DFT results

rev-vdW-DF2 gives an ordered monolayer of the carboxylic acid C12H25NO2 (R-COOH → RCOO* + ½ H2, R = 11-aminoundecyl) on clean Co(0001) single-crystal surface (remark: not checked against measurements; a small difference, which magnifies errors) an energy change per molecule added on taking the packing density from 3.81 to 4.76 per nm² (negative if energy is released) of -2.1 eV and an energy change per molecule added on taking the packing density from 4.76 to 5.44 per nm² (negative if energy is released) of -1.7 eV.